Computed values

clean (0001)-oriented α-Al2O3 surface, surface Al atom (bonded to 3 O, and to 2 Cl of the adsorbate; 0.5 Å above the adsorbate-free surface's top heavy atom) beside reacted Si2Cl6 (split into Cl5Si2 (on Al and O) and Cl (on Al)), areal coverage of 0.73 per square nanometer; r²SCAN on r²SCAN+rVV10 geometries (remark: other products may be lower); Bader charge of Al (ground state) 2.47 e; Bader charge of Al (with the core hole, counting its charge) 2.80 e
AlN, nitrogen vacancy defect adjacent to boron on the aluminum site, charge +3, atom: Al with 4 N at 1.82 to 2.21 Å and 2 Al at 2.64 Å, 2.6 Å from the defect; r2SCAN; Bader charge of Al (ground state) 2.37 e; change in the Bader charge of Al (from the perfect crystal) -0.03 e